Simulation summary

[r2SCAN meta-GGA] Rb2LiLuF6 in Fm-3m: Rb 4p orbital occupancy per atom = 5.9, barycentre of the filled part of the Rb 4p band referenced to the valence band edge Ev = -7.54 eV, Lu 5d orbital occupancy per atom = 1.1, barycentre of the filled part of the Lu 5d band referenced to the valence band edge Ev = -2.41 eV, Lu 4f orbital occupancy per atom = 14, barycentre of the filled part of the Lu 4f band referenced to the valence band edge Ev = -0.34 eV
[r2SCAN+rVV10] La5AuSe8 in I-4: La 5d orbital occupancy per atom = 1.8, La 4f orbital occupancy per atom = 0.2, barycentre of the filled part of the La 4f band referenced to the valence band edge Ev = -1.88 eV, Au 5d orbital occupancy per atom = 9.8, barycentre of the filled part of the Au 5d band referenced to the valence band edge Ev = -2.83 eV, Se 4p orbital occupancy per atom = 4.6
[r2SCAN meta-GGA] CuRhS2 in R-3m: Cu 3d orbital occupancy per atom = 9.7, barycentre of the filled part of the Cu 3d band referenced to the valence band edge Ev = -1.89 eV, Rh 4d orbital occupancy per atom = 7.8, barycentre of the filled part of the Rh 4d band referenced to the valence band edge Ev = -2.53 eV, S 3p orbital occupancy per atom = 4.5, barycentre of the filled part of the S 3p band referenced to the valence band edge Ev = -3.84 eV
[r2SCAN+rVV10] Ca2YSe3 in P-3m1: Y 4d orbital occupancy per atom = 2.1, Se 4p orbital occupancy per atom = 5.1, band center ε_4p − EF of occupied Se states = -4.59 eV
[r2SCAN meta-GGA] Ti3PtC2 in P63/mmc: Ti 3d orbital occupancy per atom = 2.8, band center ε_3d − EF of occupied Ti states = -2.96 eV, Pt 5d orbital occupancy per atom = 9.0, band center ε_5d − EF of occupied Pt states = -3.74 eV, C 2p orbital occupancy per atom = 3.4, band center ε_2p − EF of occupied C states = -3.44 eV
[r2SCAN meta-GGA] Co2Pd2Pt5 in P-1: Co 3d orbital occupancy per atom = 7.6, band center ε_3d − EF of occupied Co states = -2.83 eV, Pd 4d orbital occupancy per atom = 9.3, band center ε_4d − EF of occupied Pd states = -3.01 eV, Pt 5d orbital occupancy per atom = 9.0, band center ε_5d − EF of occupied Pt states = -3.41 eV
[r2SCAN meta-GGA] PdInIrO6 in P-31c: Pd 4d orbital occupancy per atom = 7.9, band center ε_4d − EF of occupied Pd states = -4.72 eV, In 5s orbital occupancy per atom = 0.6, band center ε_5s − EF of occupied In states = -6.44 eV, In 5p orbital occupancy per atom = 0.7, band center ε_5p − EF of occupied In states = -5.25 eV
[r2SCAN+rVV10] K4Sb3 in Cmcm: K 3p orbital occupancy per atom = 6.0, band center ε_3p − EF of occupied K states = -14.80 eV, Sb 5s orbital occupancy per atom = 1.7, band center ε_5s − EF of occupied Sb states = -8.54 eV, Sb 5p orbital occupancy per atom = 4.0, band center ε_5p − EF of occupied Sb states = -1.60 eV
[r2SCAN meta-GGA] orthorhombic perovskite samarium scandate: Sm 5d orbital occupancy per atom = 1.2, barycentre of the filled part of the Sm 5d band referenced to the valence band edge Ev = -2.17 eV, Sc 3d orbital occupancy per atom = 1.2, barycentre of the filled part of the Sc 3d band referenced to the valence band edge Ev = -2.18 eV, O 2p orbital occupancy per atom = 4.9, barycentre of the filled part of the O 2p band referenced to the valence band edge Ev = -1.58 eV
[r2SCAN meta-GGA] Y5CuPb3 in P6_3/mcm: Y 4d orbital occupancy per atom = 2.0, band center ε_4d − EF of occupied Y states = -1.84 eV, Cu 3d orbital occupancy per atom = 9.7, band center ε_3d − EF of occupied Cu states = -3.34 eV, Pb 6s orbital occupancy per atom = 1.5, band center ε_6s − EF of occupied Pb states = -8.90 eV
[r2SCAN meta-GGA] 1:2 ordered perovskite barium calcium tantalate: Ba 5p orbital occupancy per atom = 5.9, barycentre of the filled part of the Ba 5p band referenced to the valence band edge Ev = -10.67 eV, Ta 5d orbital occupancy per atom = 2.4, barycentre of the filled part of the Ta 5d band referenced to the valence band edge Ev = -3.21 eV, O 2p orbital occupancy per atom = 5.1, barycentre of the filled part of the O 2p band referenced to the valence band edge Ev = -1.77 eV
[r2SCAN meta-GGA] SrRhIrAs2 in I-4m2: Rh 4d orbital occupancy per atom = 8.2, band center ε_4d − EF of occupied Rh states = -3.40 eV, Ir 5d orbital occupancy per atom = 7.9, band center ε_5d − EF of occupied Ir states = -3.66 eV, As 4s orbital occupancy per atom = 1.7, band center ε_4s − EF of occupied As states = -12.20 eV
[r2SCAN meta-GGA] LaYGe3 in Cmcm: La 5d orbital occupancy per atom = 2.1, band center ε_5d − EF of occupied La states = -2.38 eV, La 4f orbital occupancy per atom = 0.2, band center ε_4f − EF of occupied La states = -1.47 eV, Y 4d orbital occupancy per atom = 2.1, band center ε_4d − EF of occupied Y states = -2.31 eV
[r2SCAN meta-GGA] Rh2TaIn in I4/mmm: Rh 4d orbital occupancy per atom = 8.3, band center ε_4d − EF of occupied Rh states = -3.31 eV, Ta 5d orbital occupancy per atom = 3.7, band center ε_5d − EF of occupied Ta states = -3.43 eV, In 5s orbital occupancy per atom = 1.1, band center ε_5s − EF of occupied In states = -7.32 eV
[r2SCAN+U] Sn2VF6 in P-3m1: F 2p orbital occupancy per atom = 5.6, barycentre of the filled part of the F 2p band referenced to the valence band edge Ev = -6.00 eV
[r2SCAN meta-GGA] potassium metagermanate in Cmc2_1: K 3p orbital occupancy per atom = 6.0, barycentre of the filled part of the K 3p band referenced to the valence band edge Ev = -11.63 eV, Ge 4s orbital occupancy per atom = 0.6, barycentre of the filled part of the Ge 4s band referenced to the valence band edge Ev = -6.52 eV, Ge 4p orbital occupancy per atom = 1.0, barycentre of the filled part of the Ge 4p band referenced to the valence band edge Ev = -3.23 eV
[r2SCAN meta-GGA] Hf2Au3 in P4/nmm: Hf 5d orbital occupancy per atom = 3.1, band center ε_5d − EF of occupied Hf states = -2.75 eV, Au 5d orbital occupancy per atom = 9.5, band center ε_5d − EF of occupied Au states = -5.52 eV
[r2SCAN meta-GGA] BaYb2O4 in Pnma: O 2p orbital occupancy per atom = 5.0, barycentre of the filled part of the O 2p band referenced to the valence band edge Ev = -2.37 eV
[r2SCAN meta-GGA] Ho5Ga3 in P6_3/mcm: Ho 5d orbital occupancy per atom = 1.9, band center ε_5d − EF of occupied Ho states = -1.40 eV, Ga 4s orbital occupancy per atom = 1.2, band center ε_4s − EF of occupied Ga states = -5.93 eV, Ga 4p orbital occupancy per atom = 2.5, band center ε_4p − EF of occupied Ga states = -1.28 eV
[r2SCAN meta-GGA] BaPd2SnS4 in I-42m: Ba 5p orbital occupancy per atom = 6.0, band center ε_5p − EF of occupied Ba states = -12.97 eV, Pd 4d orbital occupancy per atom = 9.2, band center ε_4d − EF of occupied Pd states = -2.45 eV, Sn 5s orbital occupancy per atom = 1.3, band center ε_5s − EF of occupied Sn states = -8.64 eV
[r2SCAN meta-GGA] TiNbCr4 in F-43m: Ti 3d orbital occupancy per atom = 2.7, band center ε_3d − EF of occupied Ti states = -1.75 eV, Nb 4d orbital occupancy per atom = 4.2, band center ε_4d − EF of occupied Nb states = -2.20 eV, Cr 3d orbital occupancy per atom = 5.2, band center ε_3d − EF of occupied Cr states = -2.02 eV
[r2SCAN+U+rVV10] C7H10CoN2O11 in P-1: N 2p orbital occupancy per atom = 1.8, barycentre of the filled part of the N 2p band referenced to the valence band edge Ev = -8.41 eV, H 1s orbital occupancy per atom = 0.4, barycentre of the filled part of the H 1s band referenced to the valence band edge Ev = -7.50 eV, Co 3d orbital occupancy per atom = 7.2, barycentre of the filled part of the Co 3d band referenced to the valence band edge Ev = -2.22 eV
[r2SCAN meta-GGA] CdZn4Se4S in Imm2: S 3p orbital occupancy per atom = 5.2, barycentre of the filled part of the S 3p band referenced to the valence band edge Ev = -2.61 eV
[r2SCAN+rVV10] C13H14Cl2SiZr in P-1: Zr 4d orbital occupancy per atom = 2.4, Si 3p orbital occupancy per atom = 1.9, C 2p orbital occupancy per atom = 3.2, H 1s orbital occupancy per atom = 0.7, barycentre of the filled part of the H 1s band referenced to the valence band edge Ev = -5.63 eV, Cl 3p orbital occupancy per atom = 5.5
[r2SCAN+U] Cu2Ge3O8 in C2/m: O 2p orbital occupancy per atom = 5.0, barycentre of the filled part of the O 2p band referenced to the valence band edge Ev = -3.12 eV
[r2SCAN meta-GGA] MgFeP in P4/nmm: Fe 3d orbital occupancy per atom = 6.8, band center ε_3d − EF of occupied Fe states = -3.06 eV, P 3p orbital occupancy per atom = 4.6, band center ε_3p − EF of occupied P states = -4.33 eV
[r2SCAN+U] MnInF3 in Ama2: F 2p orbital occupancy per atom = 5.7, barycentre of the filled part of the F 2p band referenced to the valence band edge Ev = -4.91 eV
[r2SCAN meta-GGA] Li4UPu3Se8 in R-3m: U 6d orbital occupancy per atom = 2.1, U 5f orbital occupancy per atom = 3.1, Pu 6d orbital occupancy per atom = 2.0, Pu 5f orbital occupancy per atom = 5.3, Se 4p orbital occupancy per atom = 4.7
[r2SCAN meta-GGA] Ni3Sb2S2 in I2_13: Ni 3d orbital occupancy per atom = 8.8, band center ε_3d − EF of occupied Ni states = -2.35 eV, Sb 5s orbital occupancy per atom = 1.8, band center ε_5s − EF of occupied Sb states = -9.64 eV, Sb 5p orbital occupancy per atom = 3.2, band center ε_5p − EF of occupied Sb states = -3.82 eV
[r2SCAN meta-GGA] BiRhO3 in C2/m: O 2p orbital occupancy per atom = 4.9, barycentre of the filled part of the O 2p band referenced to the valence band edge Ev = -4.61 eV
[r2SCAN meta-GGA] TaNiRh in P6_3/mmc: Ta 5d orbital occupancy per atom = 3.9, band center ε_5d − EF of occupied Ta states = -3.61 eV, Ni 3d orbital occupancy per atom = 8.8, band center ε_3d − EF of occupied Ni states = -2.86 eV, Rh 4d orbital occupancy per atom = 8.2, band center ε_4d − EF of occupied Rh states = -3.57 eV
[r2SCAN+rVV10] Rb2PbHfS4 in C2/c: Rb 4p orbital occupancy per atom = 6.0, barycentre of the filled part of the Rb 4p band referenced to the valence band edge Ev = -10.84 eV, Pb 6s orbital occupancy per atom = 1.9, barycentre of the filled part of the Pb 6s band referenced to the valence band edge Ev = -6.59 eV, Pb 6p orbital occupancy per atom = 1.5, Hf 5d orbital occupancy per atom = 2.5